DFT results

crystal, case, method, remark, result
SiH3N(CH3)2 on the Ni-terminated (100) surface of δ-Ni2Si (axes b < a < c) bearing 5.7 CO species per nm², simulation cell of 1.05 nm² in the surface plane, rev-vdW-DF2, "the layer rearranges into a higher form than its reference, and a lower one may exist; an adsorbed state may be short-lived; it may split as it lands", shortest Si–Ni bond length between adsorbate and surface 2.28 Å; shortest H–Ni bond length between adsorbate and surface 1.56 Å; d_C–N of the adsorbed species 1.46 Å; d_N–Si of the adsorbed species 1.74 Å; maximum Si-H bond length within the adsorbate 1.74 Å
"SiH2Cl on the Ni-precovered (7.8 atoms nm⁻²), Ni/Si-terminated NiSi(111) surface", simulation cell of 1.16 nm² in the surface plane, rev-vdW-DF2, an adsorbed state may be short-lived, shortest Si–Ni bond length between adsorbate and surface 2.26 Å; shortest H–Ni bond length between adsorbate and surface 1.60 Å; shortest Cl–Ni bond length between adsorbate and surface 2.35 Å; maximum Si-H bond length within the adsorbate 1.73 Å; d_Si–Cl of the adsorbed species 2.25 Å